First-principles data

Ga8Al7Ge2SiAs14 (space group Cm, No. 8) by r²SCAN => net moment 0.00 μB per atom
rubidium aluminum titanium oxide RbAlTiO4 (space group I-4, No. 82) by r2SCAN+rVV10 => net moment 0.00 μB per atom
tantalum palladium telluride Ta6PdTe (space group P2_1/m, No. 11) by r²SCAN => net moment 0.00 μB per atom
LiMgBeAlTe4 (space group I-4, No. 82) by r2SCAN+rVV10 => net moment 0.00 μB per atom
Cd2Ge2AsP3 (space group C2) by r²SCAN => net moment 0.00 μB per atom
Hf22TaNbO24N16 (space group Pm, No. 6) by r2SCANh => net moment 0.00 μB per atom
NaCaMgZrCo3Si3 (space group P4mm, No. 99) by r2SCAN+rVV10 => net moment 0.00 μB per atom
NiPtP4 (space group P-1) by r2SCAN+D4 => net moment 0.00 μB per atom